DFT results

Calculations on Pt₂Ga₂Al intermetallic [P3̄m1] (constrained to the Ni₂Ga₂Al lattice) with r2SCAN yield a resistivity at 300 K of 4.8 μΩ cm.
With r2SCAN, we obtain for Ag₆InSn intermetallic [P6̄m2] a resistivity at 300 K of 8.9 μΩ cm.